Simulation summary

We ran LAK on r2SCAN geometries on a Zn atom (neighbours O at 1.94, 1.99, 2.02 and 2.05 Å; nearest metal Ga at 3.07 Å; 3.26 Å from the defect) at an O vacancy (charge +1; the missing O was bonded to 2 In and 1 Ga; nearest metals In at 2.0 Å, Ga at 2.0 Å, In at 2.7 Å, Ga at 2.9 Å and Zn at 3.3 Å) in low-density a-InGaZnO₄ (ρ = 5.53 g/cm³) (remark: not checked against measurements; a learned potential made the glass; the isotropic part lacks core polarization; this form is never the stable one in HSE06) and found that its ⁶⁷Zn isotropic hf coupling is -7.1 MHz, its principal value of A(⁶⁷Zn) with the smallest magnitude is -6.7 MHz, its ⁶⁷Zn hyperfine tensor eigenvalue of second-largest magnitude is -7.1 MHz and its principal ⁶⁷Zn hyperfine coupling constant of largest magnitude is -7.5 MHz.